formula & space group & system & method & remark & result \\
\hline
Al2NP & R3m & -0.5% uniaxial strain along [11-20] & PBE+D3(BJ) & - & cell volume per atom 14.8 Å^3/atom \\
indium monotelluride & P-6m2 & - & SevenNet-l3i5+D3(BJ) (machine-learned potential) & without LO-TO splitting & highest-frequency Γ mode without LO–TO splitting 191 cm⁻¹ \\